DFT results

We ran DFT (PBE) on the rhombohedral La2MgO6Ti (11-20) surface (R-3) (5.6 Å film) (remark: doubtful: it includes the strain energy of another functional's geometry) and found that its E_surf is 0.9 J m⁻². When rhombohedral MgO6Sn2Zn (R3) is calculated with PBE+D3(BJ), the m_e* is 0.24 m_0. When N substituting for C (next to 3 Nb and 3 Ta) in HfTa2Nb2C5 (Cm) (1 in 15) is calculated with revPBE (remark: doubtful: it includes the strain energy of another functional's geometry), the ΔE_sub is -0.9 eV. We ran RPBE on a neutral Ge interstitial in beta-Ge3N4 (P63/m) (28-atom cell) and found that its calculated largest gap near E_F is 2.332 eV and its calculated energy gap between occupied and unoccupied states is 0.000 eV. When GaAlAsP (Cm) is calculated with DFT (PBE), the calculated band gap E_g is 1.5 eV. We ran DFT (PBE) on LaRh2As2 (P4/nmm) and found that its density of states within about 0.2 eV of the Fermi energy is 0.701 states/eV per atom. We ran r2SCAN+rVV10 on a two-dimensional crystal of rhombohedral Sc2Se2Te (R3m) (3 layers) (remark: doubtful) and found that its electron affinity χ is 5.3 eV. When the (100) surface of WMoSi4 (C2/m) (15.6 Å film) is calculated with DFT-LDA, the E_surf is 2.8 J m⁻².